DFT results

Task: estimate the HSE06 result for a substitutional Pr impurity at the Sr site in orthorhombic SrZn2O3 in Immm (remark: 4f levels left out).
Answer: (+/0) level relative to the valence band maximum 2.97 eV and (+/0) level's depth below the conduction band minimum 0.01 eV

Q: What does r²SCAN with HSE06 band edges give for a substitutional Cl impurity at the O site in orthorhombic aluminum tantalate in Pbcn (site 8d at 0.23 0.19 0.08) (remark: further charges may be stable)?
A: The (+/0) level relative to the valence band maximum is 4.42 eV and the (+/0) level's depth below the conduction band minimum is 0.54 eV.

Task: estimate the r²SCAN with HSE06 band edges result for a substitutional S impurity at the N site in tetragonal zinc cyanamide in I-42d (remark: further charges may be stable).
Answer: PL FWHM (300 K, hole capture, initial charge -1) 0.70 eV

Task: estimate the r²SCAN with HSE06 band edges result for a substitutional C impurity at the P site in monoclinic Au3SnP7 in P21/m (site 4f at 0.17 0.08 0.83, in the growth that favours it most).
Answer: formation energy with the Fermi level at midgap 1.59 eV

Q: What does r2SCAN give for a dilute substitutional Zr impurity at the Ru site in hexagonal Ru2B3 in P63/mmc?
A: The solution energy E_sol at solute saturation is 3.53 eV and the solute-induced volume change is 7.9 Å³ per solute atom.

Task: estimate the r²SCAN with HSE06 band edges result for Sm on Ca's site in Ca11Al14O32 in C2 (site 4c at 0.13 0.36 0.39).
Answer: number of unpaired electrons outside 4f shells in charge state +1 0.00 and number of unpaired electrons outside 4f shells in charge state 0 1

Q: What does r²SCAN with HSE06 band edges give for a vacant Ba site in orthorhombic barium indate (remark: further charges may be stable)?
A: The PL band width W(300 K) for electron capture by the -1 state is 0.54 eV.

Q: What does HSE06 give for a vacant Cd site in rhombohedral ordered Cd0.8Zn0.2S in R3m (site 3a at 0 0 0.2)?
A: The (4+/2+) level relative to the valence band maximum is 0.21 eV, the (4+/2+) level's depth below the conduction band minimum is 1.99 eV, the (2+/0) level relative to the valence band maximum is 0.73 eV, the (2+/0) level's depth below the conduction band minimum is 1.46 eV, the (0/2−) level relative to the valence band maximum is 1.03 eV and the (0/2−) level's depth below the conduction band minimum is 1.16 eV.

Q: What does HSE06 give for a substitutional Ti impurity at the Zr site complexed with a substitutional Y impurity at the Zr site in monoclinic zirconium dioxide in P21/c?
A: The (0/−) level relative to the valence band maximum is 0.71 eV, the (0/−) level's depth below the conduction band minimum is 4.49 eV, the (−/2−) level relative to the valence band maximum is 4.01 eV and the (−/2−) level's depth below the conduction band minimum is 1.19 eV.

Q: What does r²SCAN with HSE06 band edges give for interstitial O in ZnWO4 in P2/c (remark: further charges may be stable)?
A: The no. of unpaired e⁻ (charge +1) is 1, the no. of unpaired e⁻ (charge 0) is 0.00 and the no. of unpaired e⁻ (charge -2) is 0.00.

Task: estimate the r²SCAN+U result for LiNbO3-type manganese metastannate.
Answer: formation energy from the elements -1.97 eV per atom

Task: estimate the r²SCAN with HSE06 band edges result for a substitutional Nb impurity at the W site in tetragonal calcium tungstate (remark: further charges may be stable).
Answer: no. of unpaired e⁻ (charge +1) 0.00, no. of unpaired e⁻ (charge 0) 1 and no. of unpaired e⁻ (charge -1) 0.00

Q: What does r²SCAN with HSE06 band edges give for a substitutional Pr impurity at the Sr site in orthorhombic Sr2ZnO3 in Pnma (site 4c at 0.09 0.25 0.22, in the growth that favours it most)?
A: The formation energy with the Fermi level at midgap is -0.55 eV.

Q: What does r²SCAN with HSE06 band edges give for a substitutional Mg impurity at the In site in monoclinic Li4InAsO6 in C2 (remark: further charges may be stable)?
A: The (0/−) level relative to the valence band maximum is 1.23 eV and the (0/−) level's depth below the conduction band minimum is 3.66 eV.

Task: estimate the r2SCAN result for a random solid solution of IrSb2.25As0.75 in Im-3.
Answer: mean nearest-neighbour Ir–As distance 2.52 Å, mean nearest-neighbour Ir–Sb distance 2.62 Å, mean nearest-neighbour As–As distance 2.75 Å, mean nearest-neighbour As–Sb distance 2.78 Å and mean nearest-neighbour Sb–Sb distance 2.88 Å

Q: What does r2SCAN give for orthorhombic WCoP in Pnma?
A: The closest Co–P contact distance is 2.16 Å and the closest W–P contact distance is 2.36 Å.